DFT results

When the mercury zinc selenide HgZnSe2 (space group P3m1, No. 156) (P3m1 atomic arrangement with 38% mixed pairs) is calculated with PET-MAD-S 1.6 (machine-learned potential), the volume per atom is 26 Å3/atom.